| formula | system | functional | remark | energy of a triplet state above the singlet [eV] |
|---|---|---|---|---|
| a free-standing (100) film of 6 cation layers cut from polar orthorhombic (Pca21) Hf0.5Zr0.5O2 | polar axis c, Hf and Zr in alternate planes, with 2 × (O added as a peroxide) on each face per 26 Å² cell | r2SCAN+rVV10 | not checked against measurements; rough | 3.3 |
| free-standing (1̄01) slab of monoclinic (P21/c) ZrO₂ with 8 cation layers | with 3 × (O added as a peroxide) on each face per 35 Å² cell | r2SCAN+rVV10 | not checked against measurements; rough | 3.3 |
| T-phase (P42/nmc) HfO₂ (112) film with 8 layers of metal ions and vacuum on both sides | indexed on a 3.6 × 3.6 × 5.2 Å cell, 2×1 cell, bare | r2SCAN+rVV10 | not checked against measurements; only metastable; rough | 4.6 |